Simulation summary

## Na2H2Cl3F [Pm]
RPA@r2SCAN results
energy of mixing from NaHF2 and NaHCl2 in the Pnnm structure: 11.63 meV/atom